## (110) V4W3Cr surface (space group P4/mmm, No. 123), film thickness 10.7 Å
WC results
WF: 4.5 eV

## cobalt digermanide, thin film exposing the (100) face, ca. 7 Å thick, outermost cobalt exchanged for iridium
hybrid DFT (HSE06) results
WF: 4.9 eV

## (11-20) TiNbAlN surface (space group P-6m2, No. 187), film thickness 7.5 Å
DFT-PBEsol results
WF: 3.5 eV

## (100) RbKPtTe2 surface (space group Imm2, No. 44), film thickness 6.0 Å
DFT-PBEsol results
WF: 3.5 eV

## (11-20) Ba5Sr2Au2 surface (space group P-3m1, No. 164), film thickness 6.7 Å
hybrid DFT (HSE06) results
WF: 2.5 eV

## Ag2TcI6 (space group R-3, No. 148), 2D sheet, 2-layer
r2SCAN+rVV10 results
WF: 5.7 eV

## Nb2TiC3 (space group C2/m), (010) surface, 4.7 Å film
WC results
WF: 4.0 eV

## Ru3Ga2Al (space group Cmmm), (100) surface, 8.4 Å film
OFR2 results
WF: 4.7 eV

## Mg2Pt3Al (space group Cmmm), (010) surface, 6.2 Å film
DFT (LDA) results
WF: 4.5 eV

## (10-10) K2NaBi surface (space group P63/mmc, No. 194), film thickness 14.8 Å
DFT (r2SCAN) results
WF: 2.5 eV

## HfVS2Se2 (space group Cm, No. 8), 2D sheet, 2-layer
DFT (LDA) results
remark: doubtful
WF: 5.8 eV

## (001) VIr2Al8 surface (space group Immm, No. 71), film thickness 11.1 Å
HISS+SOC results
WF: 4.7 eV